First-principles data

Mg2Cu in contact with GaN(0001) was studied in r2SCAN, where its interfacial energy γ equals 1.13 J/m².
WSi2 in contact with BAs(110) was studied in r2SCAN, where its interfacial energy γ equals 2.10 J/m².
Within r2SCAN, Ag in contact with 4H-SiC(0001) is found to have an interfacial energy γ of 2.15 J/m².
HfRh3 in contact with Si(110) was studied in r2SCAN, where its interfacial energy γ equals -0.90 J/m².